{"compound": "BCr2Pt6", "system": "(111)-cut slab, about 14 Å thick, orientation given in the ordered crystal's axes, with tungsten in place of the outermost chromium", "method": "DFT-HSE06", "calculated band gap [eV]": 0.00}
{"compound": "HfZrS2Te2", "system": "sheet", "method": "DFT-HSE06", "electron affinity [eV]": 4.97}
{"compound": "LaRhSb2", "space_group": "C2/m", "method": "SCAN+rVV10", "density of states within about 0.4 eV of the Fermi level [states/eV per atom]": 0.703}
{"compound": "tetragonal scheelite BiO4V", "space_group": "I41/a", "system": "Ni(Bi) center, 1-in-4 replacement", "method": "DFT-r2SCAN", "substitution energy [eV]": 3.35}
{"compound": "Cu3PS4", "space_group": "P-43m", "method": "DFT (LDA)", "density of states within about 0.4 eV of the Fermi level [states/eV per atom]": 0.179}
{"compound": "InN4ScY2", "space_group": "Pmm2", "system": "As(N) center (next to 3 In, 2 Sc and 1 Y), 1-in-16 replacement", "method": "DFT-r2SCAN", "lattice constant a [Å]": 4.837, "lattice constant b [Å]": 4.861, "lattice constant c [Å]": 9.550, "mean distance from the doped site to its 6 nearest neighbours [Å]": 2.582, "change in volume per atom [%]": 4.612}
{"compound": "Ge5Pt2SiSr2", "space_group": "Amm2", "method": "DFT-r2SCAN", "volume [Å³ per atom]": 20.2}
{"compound": "HgS3SeZn3", "space_group": "R3m", "system": "(11-20) surface, 5.9 Å thin film", "method": "DFT-HSE06", "ionization potential [eV]": 6.44}